Simulation summary

beta-Ga₂O₃, As(Ga) center, octahedral Ga site, charge +2; PBEsol; on-site force constant of As (softest direction): 26.9 eV/Å²; on-site force constant of As (intermediate direction): 30.6 eV/Å²; on-site force constant of As (stiffest direction): 32.9 eV/Å²
α-Al2O3 (R-3c), As on Al's site, charge -2, As relaxed off the site; r2SCAN; on-site force constant of As (softest direction): 15.9 eV/Å²; on-site force constant of As (intermediate direction): 21.0 eV/Å²; on-site force constant of As (stiffest direction): 21.0 eV/Å²
wurtzite GaN (P6₃mc), As(N) center, charge +1, 1 unpaired electron; PBEsol (remark: rough, as its electronic state depends on the k-points; sensitive to a small gap between the defect's levels); on-site force constant of As (softest direction): 14.8 eV/Å²; on-site force constant of As (intermediate direction): 17.6 eV/Å²; on-site force constant of As (stiffest direction): 19.9 eV/Å²
zinc-blende BN, As(B) center, neutral; r2SCAN; on-site force constant of As (softest direction): 26.2 eV/Å²; on-site force constant of As (intermediate direction): 43.2 eV/Å²; on-site force constant of As (stiffest direction): 43.2 eV/Å²